Task: estimate the r2SCAN result for the (102) facet of tetragonal AgCuHgSiSe₄ (space group I-4, tetragonal).
Answer: surface energy 0.34 J m⁻²

Task: estimate the r²SCAN+rVV10 result for the (102) facet of tetragonal ZnIn₂SnP₄ (space group I-42m, tetragonal).
Answer: surface energy 0.91 J m⁻²